Calculated properties

Ir in Fm-3m, Ti_Ir-H_i pair, 108-site supercell, 1.85 Å apart, sharing 3 host neighbours, H beside 3 Ir by DFT-r2SCAN → change in relaxation volume upon pair formation 0.9 Å³, greatest distance moved by a host atom 0.09 angstrom, Bader charge on Ti 1.57 e, closest Ti-Ir contact 2.63 angstrom, displacement of Ti from the ideal lattice site 0.11 angstrom, Bader charge on H -0.23 e
Mo in Im-3m, interstitial N-N pair, 108-site supercell, 2.49 Å apart, sharing 1 host neighbour, each N beside 4 Mo by DFT-r2SCAN → change in relaxation volume upon pair formation -0.1 Å³, greatest distance moved by a host atom 0.50 angstrom, Bader charge on N -1.47 e, closest N-Mo contact 1.92 angstrom
Ru in P63/mmc, pair of Mn atoms, each substituting for Ru,, 96-site supercell, 4.25 Å apart, on lattice sites 4.27 Å apart, sharing 3 host neighbours, parallel moments by DFT-r2SCAN → change in relaxation volume upon pair formation -0.1 Å³, greatest distance moved by a host atom 0.01 angstrom, Bader charge on Mn 0.68 e, closest Mn-Ru contact 2.64 angstrom, displacement of Mn from the ideal lattice site 0.01 angstrom
NiSi in Pnma, Al_Si–N_Ni pair with N off-center, MnP type structure, 96-site supercell, 4.27 Å apart, on lattice sites 4.09 Å apart, sharing no host neighbours, N beside 3 Si and 1 Ni by DFT-r2SCAN → change in relaxation volume upon pair formation -0.2 Å³, greatest distance moved by a host atom 0.50 angstrom, Bader charge on Al 1.92 e, closest Al-Ni contact 2.37 angstrom, displacement of Al from the ideal lattice site 0.09 angstrom, Bader charge on N -2.19 e
Cu in Fm-3m, Rh_Cu-H_i pair, 108-site supercell, 1.73 Å apart, sharing 4 host neighbours, H beside 5 Cu by DFT-r2SCAN → change in relaxation volume upon pair formation 0.5 Å³, greatest distance moved by a host atom 0.08 angstrom, Bader charge on Rh -0.39 e, closest Rh-Cu contact 2.55 angstrom, displacement of Rh from the ideal lattice site 0.03 angstrom, Bader charge on H -0.22 e
AlNi in Pm-3m, defect pair of copper and off-center oxygen, each replacing one nickel atom,, CsCl type structure, 108-site supercell, 3.12 Å apart, on lattice sites 2.86 Å apart, sharing 2 host neighbours, O beside 4 Al and 1 Ni by DFT-r2SCAN → change in relaxation volume upon pair formation 0.2 Å³, greatest distance moved by a host atom 0.29 angstrom, Bader charge on Cu -1.57 e, closest Cu-Al contact 2.48 angstrom, displacement of Cu from the ideal lattice site 0.07 angstrom, Bader charge on O -1.71 e
Rh in Fm-3m, F-O pair (F off-centre on a vacant Rh site and interstitial O), 108-site supercell, 3.93 Å apart, sharing 1 host neighbour, F beside 1 Rh, O beside 4 Rh by DFT-r2SCAN → change in relaxation volume upon pair formation -1.6 Å³, greatest distance moved by a host atom 0.60 angstrom, Bader charge on F -0.69 e, closest F-Rh contact 2.08 angstrom, displacement of F from the ideal lattice site 0.24 angstrom, Bader charge on O -0.86 e
Co in Fm-3m, C_i-H_i defect pair, 108-site supercell, 3.56 Å apart, sharing 1 host neighbour, C beside 6 Co, H beside 6 Co by DFT-r2SCAN → change in relaxation volume upon pair formation 0.0 Å³, greatest distance moved by a host atom 0.12 angstrom, Bader charge on C -0.95 e, closest C-Co contact 1.84 angstrom, Bader charge on H -0.33 e, closest H-Co contact 1.71 angstrom